HfZrGe2O8 (P-4m2); PBE; direction-averaged hole mass m_h (harmonic mean) 1.626 m_e